## α-cristobalite SiO2(101) with 4.9 single Si-OH groups per nm², reaction O-Ni(EtCp)* + H2O → O-Ni(OH)* + EtCpH (co-reactant's ligand exchange; following O-H* + Ni(EtCp)2 → O-Ni(EtCp)* + EtCpH; the grafted Ni is bonded to one O and one OH of the surface), cell cross-section 1.63 nm² parallel to the surface
r2SCAN+rVV10 results
Ni-O bond length of the newly formed bond in the product: 1.79 Å